the aqueous equilibrium [Co(NH3)2(H2O)4]²⁺ ⇌ [Co(NH3)2(OH)(H2O)3]⁺ + H⁺
functional: r2SCAN-D4/SMD//B3LYP-D4 with no outer waters and a literature proton hydration energy
remark: the same calculation in ωB97M-V/SMD missed its lab check; the method's mean absolute error on like measurements is 4.0 log units
pKa value at 25 °C: 10.1

a-SiOCN (11 at.% H, Si40O40N18C10H14 supercell), reaction Si-N + HF → Si-F + H-N of one molecule with one Si-N bond, at one 1.72 Å bond picked as typical, with the attacked Si bonded to 2 O and 2 N, and the leaving N to 3 Si at angles of 122° and 127° to the bond, with the molecule beside it, before it reacts
functional: r2SCAN+rVV10
remark: the glass is a bond-switching model
r(Si_attacked–N_leaving): 1.73 Å
distance of the molecule's fluorine atom from the attacked silicon atom: 2.98 Å
d(F_molecule–H_transferred): 0.95 Å
N···H distance (leaving atom to transferred atom): 3.56 Å